DFT results

formula	case	theory	remark	defect formation energy [eV]
Sn2PtS5Se	neutral V(S) (site 3 of 5) in a sheet, 27-site supercell, all Δμ = 0 relative to the elemental phases	r2SCAN+SOC	doubtful: it includes the strain energy of another functional's geometry	2.06